DFT results

Task: estimate the r²SCAN result for TmAu$_2$ (I4/mmm, No. 139).
Answer: shear elastic modulus 46.0 GPa, elastic modulus 122 GPa, Poisson ratio 0.33, D$_{calc}$ 15.6 g/cm^3, modulus of hydrostatic compression 117 GPa and universal elastic anisotropy (A$_U$) 0.85

Task: estimate the r²SCAN result for Rb$_2$BiMoO$_4$(PO$_4$) (Ibca, No. 73).
Answer: shear elastic modulus 19.6 GPa, elastic modulus 52.0 GPa, Poisson ratio 0.33, D$_{calc}$ 4.63 g/cm^3, modulus of hydrostatic compression 49.5 GPa and universal elastic anisotropy (A$_U$) 2.2

Task: estimate the r²SCAN+U result for Ta$_2$WO$_6$ (P4$_2$/mnm, No. 136).
Answer: shear elastic modulus 98.6 GPa, elastic modulus 260 GPa, Poisson ratio 0.32, D$_{calc}$ 9.98 g/cm^3, modulus of hydrostatic compression 237 GPa and universal elastic anisotropy (A$_U$) 2.5

Q: What does r²SCAN give for RhAl$_2$ (Fd-3m, No. 227)?
A: The shear elastic modulus is 66.6 GPa, the elastic modulus is 173 GPa, the Poisson ratio is 0.30, the D$_{calc}$ is 5.84 g/cm^3, the modulus of hydrostatic compression is 142 GPa and the universal elastic anisotropy (A$_U$) is 0.09.

Task: estimate the r²SCAN result for hexagonal perovskite Ba$_3$ZnIr$_2$O$_9$.
Answer: shear elastic modulus 48.9 GPa, elastic modulus 130 GPa, Poisson ratio 0.33, D$_{calc}$ 8.16 g/cm^3, modulus of hydrostatic compression 124 GPa and universal elastic anisotropy (A$_U$) 0.50

Task: estimate the r²SCAN result for CaAl$_5$ (P6/mmm, No. 191).
Answer: shear elastic modulus 32.3 GPa, elastic modulus 83.3 GPa, Poisson ratio 0.29, D$_{calc}$ 2.46 g/cm^3, modulus of hydrostatic compression 65.8 GPa and universal elastic anisotropy (A$_U$) 0.18

Q: What does r²SCAN give for KN$_3$O$_4$ (P2$_1$/c, No. 14)?
A: The shear elastic modulus is 8.7 GPa, the elastic modulus is 22.6 GPa, the Poisson ratio is 0.30, the D$_{calc}$ is 2.24 g/cm^3, the modulus of hydrostatic compression is 18.2 GPa and the universal elastic anisotropy (A$_U$) is 1.2.
In the lab, it shows a density of 2.201 g/cm³.

Q: What does r²SCAN give for PdGaCrO$_6$ (P4$_2$nm, No. 102)?
A: The shear elastic modulus is 101 GPa, the elastic modulus is 265 GPa, the Poisson ratio is 0.31, the D$_{calc}$ is 6.03 g/cm^3, the modulus of hydrostatic compression is 230 GPa and the universal elastic anisotropy (A$_U$) is 2.5.

Task: estimate the r²SCAN result for Ti$_2$IrN (R-3m, No. 166).
Answer: shear elastic modulus 110 GPa, elastic modulus 289 GPa, Poisson ratio 0.31, D$_{calc}$ 10.2 g/cm^3, modulus of hydrostatic compression 253 GPa and universal elastic anisotropy (A$_U$) 2.1

Task: estimate the r²SCAN result for Zr$_4$MoZn$_3$ (P4/mmm, No. 123).
Answer: shear elastic modulus 45.7 GPa, elastic modulus 121 GPa, Poisson ratio 0.33, D$_{calc}$ 7.35 g/cm^3, modulus of hydrostatic compression 118 GPa and universal elastic anisotropy (A$_U$) 0.31

Task: estimate the r²SCAN+rVV10 result for Zr$_2$PSe$_2$ (R-3m, No. 166).
Answer: shear elastic modulus 32.1 GPa, elastic modulus 79.4 GPa, Poisson ratio 0.24, D$_{calc}$ 5.50 g/cm^3, modulus of hydrostatic compression 44.1 GPa and universal elastic anisotropy (A$_U$) 2.6

Task: estimate the r²SCAN result for Y2Hf2O5Se2 (I4/mmm).
Answer: shear elastic modulus 56.8 GPa, elastic modulus 148 GPa, Poisson ratio 0.30, D$_{calc}$ 6.77 g/cm^3, modulus of hydrostatic compression 122 GPa and universal elastic anisotropy (A$_U$) 0.73

Task: estimate the r²SCAN+rVV10 result for Ba2AgZn3Sb4 (P-4m2).
Answer: shear elastic modulus 20.1 GPa, elastic modulus 53.6 GPa, Poisson ratio 0.34, D$_{calc}$ 6.75 g/cm^3, modulus of hydrostatic compression 54.3 GPa and universal elastic anisotropy (A$_U$) 2.0

Task: estimate the r²SCAN result for Sc$_2$RhPtGa$_4$ (Amm2, No. 38).
Answer: shear elastic modulus 47.5 GPa, elastic modulus 127 GPa, Poisson ratio 0.33, D$_{calc}$ 8.29 g/cm^3, modulus of hydrostatic compression 125 GPa and universal elastic anisotropy (A$_U$) 1.1

Task: estimate the r²SCAN+U result for RbCoF4 (P-1).
Answer: shear elastic modulus 9.8 GPa, elastic modulus 25.9 GPa, Poisson ratio 0.33, D$_{calc}$ 3.81 g/cm^3, modulus of hydrostatic compression 22.5 GPa and universal elastic anisotropy (A$_U$) 2.7

Task: estimate the r²SCAN+rVV10 result for Ce2H2ICl3 (P3m1).
Answer: shear elastic modulus 16.5 GPa, elastic modulus 41.0 GPa, Poisson ratio 0.24, D$_{calc}$ 4.53 g/cm^3, modulus of hydrostatic compression 21.3 GPa and universal elastic anisotropy (A$_U$) 3.8

Task: estimate the r²SCAN+rVV10 result for hexagonal Na$_3$Bi (P6$_3$/mmc, No. 194).
Answer: shear elastic modulus 12.9 GPa, elastic modulus 31.8 GPa, Poisson ratio 0.23, D$_{calc}$ 3.81 g/cm^3, modulus of hydrostatic compression 19.6 GPa and universal elastic anisotropy (A$_U$) 0.68
In experiments on it, the density is 3.7 g/cm³.

Task: estimate the r²SCAN result for Pd$_8$AlSi$_2$ (C2/m, No. 12).
Answer: shear elastic modulus 39.6 GPa, elastic modulus 110 GPa, Poisson ratio 0.39, D$_{calc}$ 9.72 g/cm^3, modulus of hydrostatic compression 167 GPa and universal elastic anisotropy (A$_U$) 1.2

Task: estimate the r²SCAN result for Ga7AlP8 (F-43m).
Answer: shear elastic modulus 56.9 GPa, elastic modulus 140 GPa, Poisson ratio 0.23, D$_{calc}$ 3.90 g/cm^3, modulus of hydrostatic compression 88.0 GPa and universal elastic anisotropy (A$_U$) 0.42

Q: What does r²SCAN+rVV10 give for La$_2$WTe$_6$O$_{18}$ (P3c1, No. 158)?
A: The shear elastic modulus is 32.7 GPa, the elastic modulus is 82.9 GPa, the Poisson ratio is 0.27, the D$_{calc}$ is 6.25 g/cm^3, the modulus of hydrostatic compression is 57.3 GPa and the universal elastic anisotropy (A$_U$) is 1.4.

Q: What does r²SCAN+rVV10 give for SeS$_2$ (P1, No. 1)?
A: The shear elastic modulus is 6.2 GPa, the elastic modulus is 15.6 GPa, the Poisson ratio is 0.25, the D$_{calc}$ is 2.90 g/cm^3, the modulus of hydrostatic compression is 10.0 GPa and the universal elastic anisotropy (A$_U$) is 1.6.

Task: estimate the r²SCAN result for Co$_4$ZnSi$_3$ (R3, No. 146).
Answer: shear elastic modulus 122 GPa, elastic modulus 307 GPa, Poisson ratio 0.26, D$_{calc}$ 7.29 g/cm^3, modulus of hydrostatic compression 212 GPa and universal elastic anisotropy (A$_U$) 0.02

Q: What does r²SCAN give for orthorhombic PtSi?
A: The shear elastic modulus is 76.5 GPa, the elastic modulus is 202 GPa, the Poisson ratio is 0.32, the D$_{calc}$ is 12.3 g/cm^3, the modulus of hydrostatic compression is 188 GPa and the universal elastic anisotropy (A$_U$) is 0.30.
Measurements on PtSi (Pnma) find a density of 12.394 g/cm³ (MnP type, X-ray density).

Q: What does r²SCAN give for PdAg$_4$Sn (C2/m, No. 12)?
A: The shear elastic modulus is 23.0 GPa, the elastic modulus is 64.3 GPa, the Poisson ratio is 0.40, the D$_{calc}$ is 10.3 g/cm^3, the modulus of hydrostatic compression is 106 GPa and the universal elastic anisotropy (A$_U$) is 5.0.